First-principles data

CHF₃ adsorbed on hydroxylated bixbyite In₂O₃(111) with 3.4 × 10¹⁴ bridging OH per cm², molecularly adsorbed at 0.56 per nm² | r2SCAN+rVV10 | shortest nonbonded distance from adsorbate H to surface O: 2.27 Å | largest change in C-F bond length on adsorption: 0.017 Å | largest change in C-H bond length on adsorption: -0.003 Å